Calculated properties

Al₆Se₅S [P3m1], at 0.5 GPa by PBEsol+D3(BJ) => average electron effective mass 0.47 m_e
ZrSn4S4Se6 [P3m1] by DFT (LDA) => average electron effective mass 0.41 m_e